First-principles data

According to DFT (r2SCAN), intermetallic RbLi2AcBi2 [C2/m] has a bulk modulus K of 23 GPa. According to BLYP, a Pb atom occupying an Al lattice site (Pb_Al) in elpasolite Rb2NaAlF6 (substitution level 1/4) (remark: doubtful: it includes the strain energy of another functional's geometry) has a substitution energy of 7.75 eV. At the PBEsol+DMFT level, the (0 1 0) surface of intermetallic MnFe3Co2 [Cmmm] (17.9 Å thin film) shows a maximum PM-phase persistent d-shell moment of 2.834 μB and a maximum equal-time d-shell moment of 3.189 μB. According to hybrid DFT (HSE06), the (1 0 0) surface of KMnCl3 (potassium manganese chloride) [P4/mbm] (3.4 Å thin film) (remark: not the ground state) has a surface energy σ of 0.20 J m⁻². According to BEEF-vdW, fergusonite YNbO4 [C2/c] has a theoretical maximum bandgap in the neighbourhood of the Fermi energy of 3.702 eV and a theoretical electronic gap between occupied and empty levels of 3.702 eV. As measured, it has an optical gap of 4.3 eV (luminescence excitation spectrum). At the hybrid DFT (HSE06) level, a neutral Zr vacancy (15-fold site) in Zr3InN [Cmcm] (30-atom cell) shows a density of states N(E) averaged over approximately EF ± 0.4 eV of 0.472 states/eV per atom. According to HSE12s, the (0 0 1) surface of V2MoGe6 (vanadium molybdenum germanide) [C222] (13.2 Å thin film) (remark: doubtful) has a work function of 4.69 eV. At the r2SCAN+rVV10 level, a P atom occupying an O lattice site (P_O) (site 7 of 8) in LaCuW2O8 (lanthanum copper tungsten oxide) [P-1] (substitution level 1/16) shows a total spin moment per cell of 1 μB and a highest spin moment of any atom of 0.340 μB.